1. β-Si3N4(0001) with 6.0 NH2 and 6.0 NH per nm², reaction N-SiH(NMe2)2* + NH2 → N-SiH(NH2)(NMe2)* + NMe2 (ligand's substitution by a radical; following N-H* + SiH(NMe2)3 → N-SiH(NMe2)2* + HNMe2; the grafted Si is bonded to one NH of the surface), 1.50 nm² cell: transition-state theory on r²SCAN+rVV10 (remark: not checked against measurements; a barrierless path may exist; an electron probably moves on adsorption; the surface has already gained unpaired spins) log10 of the rate constant in s⁻¹ from the adsorbed state at 100 °C 6.7, log10 of the rate constant in s⁻¹ from the adsorbed state at 200 °C 8.1, log10 of the rate constant in s⁻¹ from the adsorbed state at 300 °C 9.0, log10 of the rate constant in s⁻¹ from the adsorbed state at 400 °C 9.7
2. indium gallium oxide (amorphous, 3 In per 1 Ga), O atom (of a hydroxyl; neighbours Ga at 2.05 Å (which has 5 O), In at 2.20 Å (6 O), In at 2.47 Å (5 O); H at 1.000 Å; 1.0 Å from the defect) at interstitial H (charge +1; as a hydroxyl; nearest metals Ga at 2.4 Å, In at 2.6 Å, In at 2.7 Å, In at 2.9 Å and In at 3.1 Å), 1 eV smearing, energy calibration from the experimental ZnO peak position: LAK with a full core hole on r²SCAN geometries (remark: such values missed their lab check; a learned potential made the glass) photon energy at which the O K-edge absorption cross section first reaches 0.25 Mb 533.35 eV, center of mass of the O K-edge XAS spectrum between 528 and 548 eV 539.34 eV, energy of the 1st of 3 peaks in the oxygen K-edge X-ray absorption spectrum 535.5 eV, O K-edge photoabsorption peak location (no. 2 of 3) 538.9 eV, energy of the 3rd of 3 peaks in the O K-edge XAS spectrum 544.1 eV
3. the reaction NH3* → NH2* + H* on Rh(111) precovered with 1.3 hfac per nm², 1.57 nm² cell, hfac: hexafluoroacetylacetonate: optB88-vdW//rev-vdW-DF2 (remark: the same calculation in rev-vdW-DF2 missed its lab check on clean surfaces' barriers; the clean surface's cell may differ in width) difference in gas-referenced transition-state energy between the covered and clean surfaces (covered − clean) -0.17 eV
4. zinc-blende GaAs (F-43m, #216), nearest-neighbor Si_Ga–N_As pair, charge 0, spin 1/2, about Cs symmetry, nucleus: As with 1 Si at 2.45 Å and 3 Ga at 2.48 to 2.51 Å, 2.45 Å from the atom with the most spin, mean of 2 alike: r²SCAN on HSE06 geometries (remark: this charge is never the stable one; probably depends on the cell's size) ⁷⁵As nuclear quadrupole coupling constant 64.2 MHz, net spin within the atom's Voronoi cell 0.025 electrons